Computed values

We ran r2SCAN+rVV10 on adsorption system of SiF4 on hydroxylated ZrO2(-111) (monoclinic phase), 4.5 bridging OH nm^-2 (0.75 intact molecules per nm²) (remark: not checked against measurements; a bond of the surface opens) and found that its electronic adsorption energy ΔE_ads, exothermic negative is -2.50 eV.
We ran r2SCAN+rVV10 on CF4 adsorbed on TiN(111) terminated by a complete O layer on the sites of the next N layer (1.08 intact molecules per nm²) (remark: not checked against measurements; an idealized termination) and found that its electronic adsorption energy ΔE_ads, exothermic negative is -0.24 eV.
We ran rev-vdW-DF2 on CH4 adsorbed on Al-terminated γ-TiAl(110) (remark: this method missed its lab check) and found that its adsorbate binding energy (negative = attractive) is -0.11 eV.
We ran r2SCAN+rVV10//rev-vdW-DF2 on chd adsorbed on Si/Ti-terminated C54-TiSi2(131) (axes a < b < c) (chd: 1,3-cyclohexadiene) (remark: the same calculation in rev-vdW-DF2 missed its lab check) and found that its adsorbate binding energy (negative = attractive) is -1.94 eV and its E_f (vs. CH4(g), H2(g)) is 5.46 eV.